formula  space group  functional  remark  result
Rb2O2 (rubidium peroxide)  Cmce  r2SCAN  -  average Rb Bader charge 0.82 e; average O Bader charge -0.82 e
La-Sc-Ag compound La3Sc2Ag3  Immm  r2SCAN  -  total magnetic moment per atom 0.23 μ_B/atom
Nb-Cr-Ru compound Nb5Cr4Ru  P4/mmm  r2SCAN  -  E_form 0.04 eV per atom
Ag5Br2F5  P-1  r2SCAN  -  mean Bader atomic volume of silver 17.9 Å³; mean Bader atomic volume of bromine 27.3 Å³; mean Bader atomic volume of fluorine 13.5 Å³
scandium aluminum iridium oxide (ScAlIrO6)  P-31c  r2SCAN  -  number of 3d electrons per scandium atom in filled states 1.1; VBM-referenced center of mass of the occupied Sc 3d partial DOS -3.50 eV; number of 3p electrons per aluminum atom in filled states 0.6; VBM-referenced center of mass of the occupied Al 3p partial DOS -4.67 eV; number of 5d electrons per iridium atom in filled states 6.1; VBM-referenced center of mass of the occupied Ir 5d partial DOS -4.88 eV
SrZnF4  I41/a  r2SCAN  -  energy offset between the first and second valence bands 0.00 eV
AcH(CN2)  P21/m  r2SCAN  -  calculated direct band gap 3.99 eV; calculated E_gap with SO coupling 3.90 eV
Ca-Hf-Rh compound CaHf2Rh3  P4/mmm  r2SCAN  metallic, and in good metals electrons carry most of the heat  bulk modulus divided by modulus of rigidity 2.39; longitudinal acoustic velocity 4.21 km s⁻¹; transverse sound velocity 2.18 km s⁻¹; Debye sound velocity v_D 2.44 km s⁻¹; characteristic Debye temperature Θ 275 K; amorphous limit of the lattice thermal conductivity 0.68 W m-1 K-1
calcium yttrium tin carbide (CaY2SnC)  P4/mmm  r2SCAN  metallic, and in good metals electrons carry most of the heat  bulk modulus divided by modulus of rigidity 1.16; longitudinal acoustic velocity 5.75 km s⁻¹; transverse sound velocity 3.64 km s⁻¹; Debye sound velocity v_D 4.00 km s⁻¹; characteristic Debye temperature Θ 414 K; amorphous limit of the lattice thermal conductivity 0.88 W m-1 K-1
C22H30N4O6  P-1  r2SCAN+rVV10 shifted to the HSE06 gap  -  n (λ = 589 nm, E at 46° to c) 1.55; refractive index at 589 nm nearly normal to the ac plane 1.85; index of refraction at 32° to the a-axis for a wavelength of 589 nm 2.61
potassium nickel telluride (K2NiTe2)  Immm  r2SCAN+rVV10  -  density of states effective mass for electrons 2.6 m_e; effective density of states in the conduction band at 300 K 1e+20 per cm³; energy difference between the first and second conduction bands 2.23 eV; hole effective mass m_h* 2.5 m_e; m_dh* 3.4 m_e; N_v at 300 K 1.6e+20 per cm³
C9H4N3OSTl  P21/c  r2SCAN + spin-orbit coupling  -  spin-orbit-induced spin splitting in the valence band 0.00 meV; valence-band spin-splitting coefficient α 0.00 eV Å; conduction-band spin splitting Δ_c 0.00 meV; coefficient α of the linear-in-k spin splitting in the conduction band 0.00 eV Å